Formula	Theory	Result
cubic AlAs(110) grown on tetragonal ZnCN2(110)	r2SCAN+rVV10 with HSE06 band edges	band offset VBM(AlAs) − VBM(ZnCN2) 1.80 eV; band offset CBM(AlAs) − CBM(ZnCN2) -1.14 eV
cubic ScPdSb(110) grown on fluorite CaF2(110)	r2SCAN+rVV10 with HSE06 band edges	band offset VBM(ScPdSb) − VBM(CaF2) 7.41 eV; band offset CBM(ScPdSb) − CBM(CaF2) -1.68 eV